Simulation summary

compound; case; method; remark; result
hydroxylated α-cristobalite SiO2(101) (single silanols, 4.9 OH/nm²); "C atom (in C6H20InN3; bonded to 3 H and N; 1.5 Å above the adsorbate-free surface's top heavy atom; one of 5 alike) of reacted In(NMe2)3 (turned into C6H20InN3 (with H2 from the slab, on O)), coverage 0.61 per nm²"; r2SCAN ΔSCF on r2SCAN+rVV10 geometries; "not checked against measurements; other products may be lower"; "core-level C 1s binding-energy shift (relative to C bonded to 3 H and N in gaseous In(NMe2)3) 1.14 eV; initial-state part of the C 1s shift (relative to C bonded to 3 H and N in gaseous In(NMe2)3) 1.69 eV; final-state (screening) part of the C 1s shift (relative to C bonded to 3 H and N in gaseous In(NMe2)3) -0.55 eV"
Ru(0001) surface with a 1/4 ML p(2×2) oxygen adlayer in hcp hollow sites; "C atom (bonded to 2 C, and to 2 Ru of the surface; one of 2 alike) of intact adsorbed 3-hexyne, coverage 0.99 per nm²"; r2SCAN ΔSCF on r2SCAN+rVV10 geometries; not checked against measurements; "core-level C 1s binding-energy shift (relative to C bonded to 2 C in gaseous hexyne, after adding the adsorbate-free surface's work function) -1.05 eV; initial-state part of the C 1s shift (relative to C bonded to 2 C in gaseous hexyne, after adding the adsorbate-free surface's work function) 2.46 eV; final-state (screening) part of the C 1s shift (relative to C bonded to 2 C in gaseous hexyne, after adding the adsorbate-free surface's work function) -3.51 eV"